HSE gives In₂CS (I4̄2d) (under uniaxial strain of +4.5% in the [110] direction) a theoretical smallest direct gap of 1.368 eV, a median energy of the optical transitions of 5.784 eV, an energy relative to the unstrained cell of 12.70 meV/atom and a uniaxial stress, positive in tension of 4.324 GPa.

LDA gives Mg₂CdGeO₄ (Cm) a theoretical band gap of 0.2 eV.

r²SCAN predicts that TaPd2 (Immm) has a formation energy of -0.5 eV/atom.

r²SCAN predicts that LaTlInYSe₄ (P2/m) (at the lattice parameters of LaTlInBiSe₄) has a theoretical smallest direct gap of 1.540 eV.

r²SCAN predicts that YRu₂Hg₃ (P6/mmm) has a bulk modulus of 116 GPa.

r2SCAN+rVV10 predicts that Mo₄Ru₆CoNi (Cm) (under uniaxial strain of +1.5% in the [001] direction) has a density of states within about 0.4 eV of the Fermi level of 0.997 states/eV per atom.

DD-r2SCANH predicts that C₄H₁₂CuN₂O₄ (P2₁/c) (external pressure of 1 GPa) has a net magnetic moment of 0.0 μB/atom.

LDA gives BiNO₂F₆ (Cmmm) (remark: doubtful: it relaxed to a cell whose proportions differ from the given one's by over 8%) a formation energy of -1.5 eV/atom.